{"formula": "a single Rh adatom at an A step (with a square microfacet) of Re(0001)", "xc": "DFT-PBEsol", "energy change for attachment to the step from the lower terrace, relative to the terrace site [eV]": -1.225}
{"formula": "a single Ti adatom at a close-packed step of Ir(100)", "xc": "RPBE", "energy change for attachment to the step from the lower terrace, relative to the terrace site [eV]": -0.294}
{"formula": "a single Mg adatom at an A step (with a square microfacet) of Ru(0001)", "xc": "RPBE", "energy change for attachment to the step from the lower terrace, relative to the terrace site [eV]": -0.743}
{"formula": "a single Mn adatom at a B step (with a triangular microfacet) of Au(111)", "xc": "RPBE", "remark": "the adatom is metastable, as it's lower once it enters or rearranges the surface", "energy change for attachment to the step from the lower terrace, relative to the terrace site [eV]": -0.529}
{"formula": "one adsorbed ruthenium atom at a step with a triangular microfacet (B type) on the (0001) surface of magnesium", "xc": "RPBE", "remark": "the adatom is metastable, as it's lower once it enters or rearranges the surface; functionals disagree on its spin", "energy change for attachment to the step from the lower terrace, relative to the terrace site [eV]": -1.216}
{"formula": "isolated In adatom on Hf(0001) at an A step (square microfacet)", "xc": "RPBE", "remark": "the program warned about an electronic state; the slab's magnetism may be an artefact", "energy change for attachment to the step from the lower terrace, relative to the terrace site [eV]": -0.431}
{"formula": "Nb/Cu(100), single adatom at a close-packed step", "xc": "RPBE", "remark": "the adatom is metastable, as it's lower once it enters or rearranges the surface; functionals disagree on its spin", "energy change for attachment to the step from the lower terrace, relative to the terrace site [eV]": -0.654}
{"formula": "one adsorbed titanium atom at a step with a triangular microfacet (B type) on the (111) surface of platinum", "xc": "DFT-PBEsol", "remark": "the adatom is metastable, as it's lower once it enters or rearranges the surface", "energy change for attachment to the step from the lower terrace, relative to the terrace site [eV]": -0.822}
{"formula": "isolated Ag adatom on Ni(111) at an A step (square microfacet)", "xc": "RPBE", "energy change for attachment to the step from the lower terrace, relative to the terrace site [eV]": -0.446}
{"formula": "isolated Pd adatom on Al(111) at an A step (square microfacet)", "xc": "RPBE", "remark": "the adatom is metastable, as it's lower once it enters or rearranges the surface", "energy change for attachment to the step from the lower terrace, relative to the terrace site [eV]": -0.772}
{"formula": "a single Al adatom at a B step (with a triangular microfacet) of Rh(111)", "xc": "RPBE", "energy change for attachment to the step from the lower terrace, relative to the terrace site [eV]": -0.791}
{"formula": "isolated Zn adatom on Os(0001) at an A step (square microfacet)", "xc": "r²SCAN+rVV10", "energy change for attachment to the step from the lower terrace, relative to the terrace site [eV]": -1.086}